Simulation summary

r2SCAN run on PbGeAs2 (I-42d) (remark: doubtful: the cell is unstable against strain in DFT) finished: elastic modulus C11 = 104.3 GPa, elastic modulus C12 = 54.02 GPa, elastic modulus C13 = 35.37 GPa, elastic modulus C33 = 33.05 GPa, elastic modulus C44 = 16.97 GPa
PET-OMat-S (machine-learned potential) run on BeAu2SiS4 (I-4) finished: cell volume per atom = 19.2 Å³/atom
rMS-RPBEl run on Y4Ir2AgAuC2 (I4/mmm) finished: E_form = -0.65 eV per atom
LAK run on NiCu2Zn (P4/mmm) (remark: doubtful) finished: mean Fermi speed = 6.686 10⁵ m/s